According to rev-vdW-DF2, CH2CHCCH2O adsorbed on Ru(10-11) has a shortest bond from adsorbate C to surface Ru of 2.05 Å, a shortest bond from adsorbate H to surface Ru of 1.91 Å, a shortest bond from adsorbate O to surface Ru of 2.08 Å, a C-H bond length within the adsorbate of 1.17 Å, a longest C-C bond length within the adsorbate of 1.51 Å and a C-O bond length within the adsorbate of 1.44 Å.